Formula, Symmetry, Functional, Result
tetragonal MgRh4Ge6, "I-42m, no. 121", r2SCAN meta-GGA, L* 75; redness (a*) -2; color parameter b* 2; CIELAB chroma 2
cubic TiNbMoMn, "F-43m, no. 216", r2SCAN meta-GGA, electronic DOS at the Fermi energy 1.06 per eV per atom